Computed values

## monoclinic Ru4Al9In3 [No. 10]
DFT (PBEsol) results
remark: doubtful: the cell and its end members may not have kept one structure
mixing enthalpy with respect to P42/mnm RuIn3 and P42/mnm RuAl3: 25.96 meV atom⁻¹

## Ru4Al7In5 [Cm]
optB88-vdW results
remark: doubtful: it includes the strain energy of another functional's geometry
mixing enthalpy with respect to P42/mnm RuIn3 and P42/mnm RuAl3: 57.55 meV atom⁻¹